Formula  System  Theory  Remark  Energy of the transition state less that on the clean surface, both relative to the gas [eV]
the reaction (CH3)2NNH2* → CH3N(CH2)NH2* + H* on Ru(0001) precovered with 3.1 Me-amd per nm²  1.59 nm² cell, Me-amd: N,N'-dimethylacetamidinate  optB88-vdW//rev-vdW-DF2  the same calculation in rev-vdW-DF2 missed its lab check on clean surfaces' barriers; the clean surface's cell may differ in width  1.39
reaction Rh(cod)(Cp)* → Rh(cod)* + (Cp)* on Rh(211) precovered with 7.9 NH per nm²  1.78 nm² cell, cod: 1,5-cyclooctadiene  r²SCAN+rVV10//rev-vdW-DF2  the same calculation in rev-vdW-DF2 missed its lab check on clean surfaces' barriers; the slab's lower magnetic state isn't used; it binds differently on the clean surface  4.12